First-principles data

According to DFT (r2SCAN), S at the Σ5 (310)[001] symmetric tilt boundary in body-centred cubic Mo (interstitial, 1.27 solute atoms per nm²) has a shortest S-Mo distance of 2.35 Å, a Bader charge of the S solute of -1.33 e and an expansion normal to the boundary, relative to the clean one of 0.12 Å.